First-principles data

LAK on r2SCAN geometries predicts that an O atom (neighbours Zn at 2.05 Å (which has 4 O), In at 2.08 Å (5 O), In at 2.12 Å (5 O), In at 2.23 Å (5 O); 4.55 Å from the defect) at an O vacancy holding one H (charge 0; as H on metal; the missing O was bonded to 1 In, 2 Ga and 1 Zn; nearest metals Ga at 1.8 Å, Zn at 2.1 Å, In at 2.3 Å, Ga at 2.4 Å and In at 3.3 Å) in non-crystalline InGaZnO₄ (remark: a learned potential made the glass; it may ionize in a larger cell; this form is never the stable one in HSE06) has a s-projected atomic spin population (PAW sphere) of 0.010 electrons and a p-orbital spin population in the atom's PAW sphere of 0.053 electrons.
HSE06 on r2SCAN geometries gives an In atom (neighbours O at 2.10, 2.10, 2.13 and 2.17 Å; nearest metal In at 3.25 Å; 2.25 Å from the defect) with the most spin in its sphere at an O vacancy holding one H (charge 0; as H on metal; the missing O was bonded to 2 In and 2 Ga; nearest metals Ga at 2.0 Å, In at 2.1 Å, Ga at 2.2 Å, In at 2.2 Å and Zn at 3.4 Å) in amorphous phase of In-Ga-Zn-O with 2:3:1 cation stoichiometry (remark: a learned potential made the glass; it may ionize in a larger cell; this form is never the stable one in HSE06) a s-projected atomic spin population (PAW sphere) of 0.142 electrons, a p-orbital spin population in the atom's PAW sphere of 0.069 electrons and a d contribution to the atomic spin moment inside the PAW sphere of 0.008 electrons.